First-principles data

orthorhombic GeNNaO (Pca21, orthorhombic), (100) surface plane, 5.6 Å thick / DFT-PBEsol / mean distance to the nearest neighbour: 1.869 Å / distance between the film's outermost nuclei: 4.092 Å / shortest distance between two atoms: 1.724 Å
trigonal PdSeTe (P3m1, trigonal), (11-20) surface plane, 7.9 Å thick / DFT-r2SCAN / mean distance to the nearest neighbour: 2.578 Å / distance between the film's outermost nuclei: 6.344 Å / shortest distance between two atoms: 2.541 Å
rhombohedral CrGe2Te6W (R3, rhombohedral), nanosheet, layer count 1 / PBE+D3(BJ) / mean distance to the nearest neighbour: 2.608 Å / height between the outermost atoms: 3.471 Å / lattice constant a: 6.856 Å
C40 TaSi2 (P6422), (0001) surface, 11.0 Å film / DFT-PBE / mean distance to the nearest neighbour: 2.598 Å / distance between the film's outermost nuclei: 9.009 Å / shortest distance between two atoms: 2.541 Å
θ-tantalum(III) nitride (P-6m2, hexagonal), (11-20) surface plane, 5.9 Å thick / DFT-PBEsol / mean distance to the nearest neighbour: 2.101 Å / distance between the film's outermost nuclei: 4.178 Å / shortest distance between two atoms: 2.044 Å
monoclinic AgS (C2/c, monoclinic), (010) surface plane, 4.2 Å thick / DFT-PBEsol / mean distance to the nearest neighbour: 2.461 Å / distance between the film's outermost nuclei: 2.615 Å / shortest distance between two atoms: 2.443 Å
zinc-blende aluminium arsenide (F-43m, cubic), (110) surface plane, 6.1 Å thick / DFT-PBE / mean distance to the nearest neighbour: 2.468 Å / distance between the film's outermost nuclei: 4.505 Å / shortest distance between two atoms: 2.453 Å
chalcopyrite zinc germanium diphosphide (I-42d, tetragonal), (110) surface plane, 5.8 Å thick / DFT-PBE / mean distance to the nearest neighbour: 2.316 Å / distance between the film's outermost nuclei: 4.495 Å / shortest distance between two atoms: 2.238 Å
trigonal CNNbV (P3m1, trigonal), (11-20) surface plane, 5.8 Å thick / DFT-PBEsol / mean distance to the nearest neighbour: 1.984 Å / distance between the film's outermost nuclei: 4.320 Å / shortest distance between two atoms: 1.879 Å
Cs2SnBr2I4 (I4/mmm), (101) surface, 20.5 Å film / DFT-PBE / mean distance to the nearest neighbour: 3.053 Å / distance between the film's outermost nuclei: 17.19 Å / shortest distance between two atoms: 2.675 Å
B1 calcium monotelluride, (110) surface plane, 20.0 Å thick / DFT-PBEsol / mean distance to the nearest neighbour: 3.106 Å / distance between the film's outermost nuclei: 18.01 Å / shortest distance between two atoms: 3.022 Å
delafossite CoO2Pt, (11-20) surface plane, 5.6 Å thick / DFT-PBEsol / mean distance to the nearest neighbour: 1.875 Å / distance between the film's outermost nuclei: 4.184 Å / shortest distance between two atoms: 1.836 Å